Si(111) with a full top-site H termination (one H per top Si atom) after adsorbing 5.2 HCl per nm², 1.15 nm² supercell / r2SCAN+rVV10 (remark: a rebuilt layer, which a real surface needn't reach; from a provisional projection) / mean ICOHP of the intact back bonds to Si before the modification (surface Si bonded to 1 H of the added atoms) -5.53 eV / mean ICOHP of the intact back bonds to Si after the modification (surface Si bonded to 1 H of the added atoms) -5.58 eV